[LAK] TaNb5C3 (Cm, #8) (remark: doubtful: it includes the strain energy of another functional's geometry): Nb2C–Ta2C mixing energy (P-31m endmembers as reference) = -0.620 meV per atom